1. magnesium lead selenide (Mg3PbSe4) [I-42m, tetragonal]: DFT-PBEsol (remark: doubtful) conduction-band effective mass 0.48 m_e
2. Cd2AsP3 [C2, monoclinic]: GLLB-SC conduction-band effective mass 0.29 m_e
3. lanthanum hafnium oxide (La2Hf2O7) [C2/m, monoclinic]: DFT-HSE06 conduction-band effective mass 0.50 m_e
4. CsRbSn2O3 [R-3m]: DFT (LDA) conduction-band effective mass 0.29 m_e